Computed values

Task: estimate the r2SCAN result for trigonal C1 N1 Zr2 [P-3m1, no. 164].
Answer: volume 12.6 Å³ per atom